Q: What does transition-state theory on r2SCAN+rVV10 give for the reaction Ru(tmm)(CO)3 → Ru(tmm)(CO)2* + CO* (Ru(tmm)(CO)3 = tricarbonyl(trimethylenemethane)ruthenium) at a full inhibitor layer of butanal (bound by butanal → C4H7O* + ½ H2; 5.6 per nm²) on bare TiN(100) surface (A = 1.78 nm², P = 10 Pa) (remark: not checked against measurements; a higher saddle may lie on the way; from a constrained structure, not a true saddle; the inhibitors move aside, over an unknown barrier; with estimated vibrations)?
A: The decadic logarithm of the reverse reaction rate constant, k in s⁻¹, at 250 °C is 1.3.

Q: What does ωB97M-V/SMD//B3LYP-D4 give for the second transition state in the aqueous cleavage of the Zr-N bond of Zr(OH)3-NHZr(OH)3 (a cluster model of the oxidised surface of a nitride of Zr) by H2O2 (keeping its O-O bond) (3 further explicit waters, etchant at 1 mol/L, a path on which the metal first binds the new group; at this point: 2 H transfers)?
A: The Wiberg bond index (WBI) for the Zr-N bond to the departing group is 0.38, the IAO partial charge of the central Zr is 1.72 e and the IAO-derived partial atomic charge on the N being displaced is -0.97 e.

Q: What does PBE0-D3(BJ)/SMD//B3LYP-D4 give for Si–O bond cleavage in the silicon oxynitride cluster model Si(NH<sub>2</sub>)<sub>2</sub>(OH)-OSiH<sub>3</sub> by OH⁻ in aqueous solution (associative pathway, 3 additional explicit waters, etchant concentration 1 mol/L) (remark: this method missed its lab check)?
A: The reactant-complex free energy at 25 °C, referenced to the free reactants is -10.1 kJ/mol, the ΔG<sub>TS1</sub> referenced to the separate reactants (Si–O bond making and H transfer, T = 25 °C) is 51.4 kJ/mol, the free energy of the adduct intermediate relative to the isolated reactants at 25 °C is 17.8 kJ/mol, the Gibbs free energy of TS2 (Si–O bond cleavage) relative to the separated reactants at 25 °C is 38.5 kJ/mol and the Gibbs free energy of the product complex relative to the separated reactants at 25 °C is 3.7 kJ/mol.

Q: What does r2SCAN give for an O atom (bonded to 2 In and 2 Ga; 3.10 Å from the defect) at an O vacancy (charge +2; the missing O was bonded to 2 In and 1 Ga; nearest metals Ga at 2.1 Å, In at 2.4 Å, In at 2.7 Å, Ga at 3.0 Å and Ga at 3.4 Å) in amorphous In-Ga oxide (In:Ga = 1:2) (remark: such values missed their lab check; a learned potential made the glass)?
A: The C_Q (e²qQ/h) of ¹⁷O is -2.21 MHz and the electric field gradient asymmetry parameter is 0.36.

Q: What does optB88-vdW//r2SCAN+rVV10 give for the reaction Ru(chd)(CO)3 → Ru(chd)(CO)3* (between the inhibitors; Ru(chd)(CO)3 = tricarbonyl(1,3-cyclohexadiene)ruthenium) at a full inhibitor layer of ethanol (bound by EtOH → C2H5O* + ½ H2; 5.7 per nm²), less one molecule per cell, on bare Ru(0001) (1.57 nm² cell) (remark: not checked against measurements; the top may be a constrained point on the way into the layer)?
A: The energy of the transition state with respect to the separated reactants is 0.40 eV and the E<sub>TS</sub> − E<sub>IS</sub>, with the adsorbed state as initial state (IS) is 1.28 eV.

Q: What does LDA give for La-doped wurtzite Al<sub>0.75</sub>Sc<sub>0.25</sub>N with La on 16.7% of cation sites ((0001) film, in-plane biaxial strain +2%, a single quasi-random Al<sub>28</sub>Sc<sub>12</sub>La<sub>8</sub>N<sub>48</sub> configuration) (remark: not checked against measurements)?
A: The low-frequency dielectric constant for E ⊥ c, clamped cell is 13.60 and the κ<sub>33</sub> (static, fixed strain) is 18.15.

Task: estimate the rev-vdW-DF2 result for atomic Cu adsorbed on Al-terminated θ-CuAl2(001) precovered with 21.9 Cu per nm² (1.46 nm² cell) (remark: the surface itself rearranges; the layer rearranges into a lower form than its reference; the layer has a lower arrangement that the search missed; the layer is metastable).
Answer: shortest bond from adsorbate Cu to surface Cu 2.43 Å and shortest adsorbate-to-substrate Cu–Al bond distance 2.54 Å

Task: estimate the r2SCAN+rVV10 result for the reaction Ga-O + HF → Ga-F + H-O of one molecule with one Ga-O bond in InGaZnO<sub>4</sub> in the amorphous state (at a representative 1.84 Å Ga–O bond, attacked Ga coordinated by 4 O, leaving O by 2 Ga and 2 In at 104°, 121° and 135° to the bond) (remark: this method missed its lab check on reaction energies; a learned potential made the glass; other bonds change too; the search is unsure in glasses with a metal; the molecule falls apart with no barrier; the attacked bond doesn't fully break).
Answer: reaction free energy (25 °C, 1 bar of each gas) 0.05 eV, reaction free energy (400 °C, 1 bar of each gas) 0.61 eV and reaction free energy (900 °C, 1 bar of each gas) 1.33 eV

Task: estimate the rev-vdW-DF2 result for the reaction MoF* → Mo* + F* on Mo/N-terminated β-Mo2N(001) (remark: this method puts whole depositions too far uphill).
Answer: reaction energy E<sub>rxn</sub>, non-interacting separate adsorbates 0.73 eV

Q: What does CCSD(T)//ωB97X-D3(BJ) give for the gas-phase dissociative ionization e⁻ + AsCl2(NEtMe) → AsCl(NEtMe)⁺ + Cl + 2 e⁻ (remark: not checked against measurements)?
A: The 0 K thermochemical threshold energy is 9.96 eV.

Q: What does B2GP-PLYP-D3(BJ)//ωB97X-D3(BJ) give for the gas-phase bond fission of HfI<sub>3</sub> yielding HfI<sub>2</sub> + I (remark: not checked against measurements; includes a large, rough spin-orbit shift)?
A: The D_0 is 3.81 eV.

Task: estimate the rev-vdW-DF2 result for Nb<sub>4</sub>N<sub>5</sub> in #87 (remark: not checked against measurements).
Answer: formation energy from the elements -1.21 eV per atom

Q: What does DD-PBE0 give for oxygen interstitial defect in a-In-Ga-O, In/Ga = 3/1 (at a site where it rests at charge 0 as a peroxide ion, with O bonded to In at 2.11 Å, In at 2.13 Å, and O bonded to In at 2.12 Å, Ga at 2.14 Å, Fermi level at the conduction band minimum, against ½O2) (remark: a learned potential made the glass; not checked against measurements, and a related check on crystals missed; one site in one model; includes a lasting rearrangement of the glass)?
A: The formation energy in charge state 0 is 1.12 eV.

Q: What does r2SCAN-D4//ωB97X-D3(BJ) give for the Sn(OH)<sub>2</sub> + O⁻ channel of DEA to gaseous SnO(OH)<sub>2</sub> (remark: not checked against measurements)?
A: The 0 K thermochemical threshold energy is 1.04 eV.

Q: What does r2SCAN+rVV10 give for monoclinic (P21/c) Hf0.5Zr0.5O2 with Sm on 12.5% of the cation sites and compensating vacancies on 3.12% of the O sites (stress-free, one quasi-random Hf14Zr14Sm4O62 cell) (remark: not checked against measurements)?
A: The pseudocubic short-axis length is 5.171 Å, the intermediate pseudocubic lattice parameter is 5.238 Å and the longest pseudocubic lattice parameter is 5.319 Å.

Q: What does B3LYP-D4/C-PCM give for the second transition state in the aqueous cleavage of the Si-O bond of Si(OH)2-O in the ring Si(OH)2O(SiH2O)3 (a cluster model of SiO2) by HF2⁻ (3 further explicit waters, etchant at 1 mol/L, associative path; at this point: Si-O breaks and H transfer)?
A: The distance between the central Si and the leaving O is 1.935 Å and the absolute value of the imaginary frequency is 144 cm⁻¹.

Q: What does HSE06 (partly with r2SCAN force constants) + T-matrix give for Ni<sub>i</sub> in boron nitride in #216 (q = +2, 2 unpaired spins) (remark: not checked against measurements; the defect's scattering is probably a little low; a weak resonance can come from the cell's size; leaves out scattering by the defect's spin or reorientation)?
A: The resonance frequency for phonon scattering is 7.1 THz.

Q: What does r2SCAN+rVV10 give for the reaction [C5HF6O2]* + HfCp(NMe2)3 → NMe2* + [C5HF6O2]Hf(C5H5)(NMe2)2 (HfCp(NMe2)3 = (cyclopentadienyl)tris(dimethylamido)hafnium) at a full inhibitor layer of hexafluoroacetylacetone (enol) (bound by Hhfac + NH2* → C5HO2F6* + NH3; 1.7 per nm²) on amorphous Si3N4 with 4.3 NH2 and 4.3 NH per nm² (1.16 nm² cell) (remark: not checked against measurements; a higher saddle may lie on the way; its edge-sharing tetrahedra may be unusually reactive; one patch of a glass that a learned potential made; the slab has a lower form)?
A: The energy of the transition state with respect to the separated reactants is 2.32 eV and the E<sub>TS</sub> − E<sub>IS</sub>, with the adsorbed state as initial state (IS) is 3.04 eV.

Task: estimate the r2SCAN+rVV10 with PBEsol's Born charges and ε∞ result for a (111) superlattice of perovskite SrTiO3 and BaTiO3 (3 and 1 cation planes in turn, stress-free, space group Cm, pseudocubic axes a ≤ b ≤ c, single domain at 0 K and fixed strain) (remark: this method missed its lab check; seems to include a switch that may be irreversible; the cell is polar, so this may be a frozen ferroelectric's response; omits the quantum motion that keeps real SrTiO3 non-polar).
Answer: relative permittivity perpendicular to the layers, evaluated between ±1 MV/cm 348, polarization induced by 1 MV/cm (normal to the layers, in the stiffer sense) 24.34 μC/cm², energy density stored at 1 MV/cm (normal to the layers, in the stiffer sense) 4.64 J/cm³, polarization induced by 1 MV/cm (normal to the layers, in the softer sense) 37.02 μC/cm² and energy density stored at 1 MV/cm (normal to the layers, in the softer sense) 4.76 J/cm³

Q: What does HISS give for a vacant O site with NH introduced, near the interface of amorphous Al<sub>2</sub>O<sub>3</sub> on amorphous InGaZnO<sub>4</sub> (a-InGaZnO<sub>4</sub> side of interface 2, d = 0.7 Å) (remark: one site in one model; a lower structure may be missing; the passivant doesn't stay bonded at the defect; includes a wider rearrangement of the stack; not checked against measurements)?
A: The passivation energy relative to N<sub>2</sub> and H<sub>2</sub> molecular reservoirs (negative = exothermic), E<sub>F</sub> at midgap of amorphous InGaZnO<sub>4</sub> is 0.87 eV and the energy change on passivating with NH<sub>3</sub> and liberating H<sub>2</sub> (negative if exothermic), E<sub>F</sub> at mid-gap of amorphous InGaZnO<sub>4</sub> is 2.10 eV.

Q: What does r2SCAN-D4//ωB97X-D3(BJ) give for the EI fragmentation MoCl<sub>5</sub>(SH) + e⁻ → [SH]⁺ + MoCl<sub>5</sub> + 2e⁻ (gas phase) (remark: not checked against measurements)?
A: The 0 K thermochemical threshold energy is 11.33 eV.

Q: What does rev-vdW-DF2 give for IrO(MeCp) adsorbed on Ir(111)?
A: The net charge of the adsorbed species by Bader analysis is -0.14 e, the work-function difference between the surface with and without the adsorbate, one adsorbate per 1.03 nm² is -0.69 eV and the maximum harmonic vibrational wavenumber of the adsorbate is 3079 cm⁻¹.

Task: estimate the HSE06 result for N on Si's site next to Sn on Si's site in diamond cubic Si in Fd-3m (charge 0, spin 1/2, about C3v symmetry, nucleus: Si with 4 Si at 2.34 to 2.36 Å, 3.94 Å from the atom with the most spin, mean of 3 alike) (remark: the isotropic part lacks core polarization).
Answer: ²⁹Si HFC A<sub>xx</sub> (principal value of smallest magnitude) -17.7 MHz, median-magnitude eigenvalue of A(²⁹Si) -19.0 MHz and ²⁹Si HF tensor principal value A<sub>ii</sub> (largest in magnitude) -25.4 MHz

Task: estimate the one-shot HSE06 on r2SCAN+rVV10 orbitals and geometries result for a free-standing (110) slab of tetragonal (P42/nmc) HfO<sub>2</sub> with 6 cation layers (reference cell for hkl: 3.6 × 3.6 × 5.2 Å, O → NH substitutions per face: 2 per 26 Å²) (remark: not checked against measurements; it may have no barrier to the lower form; only metastable).
Answer: surface formation energy (mean of both faces, relative to the crystal and free NH3 and H2O at 0 K) 3.03 J/m^2 and excess energy over the bulk monoclinic (P21/c) polymorph and free NH<sub>3</sub> and H<sub>2</sub>O molecules at 0 K 974.7 meV per cation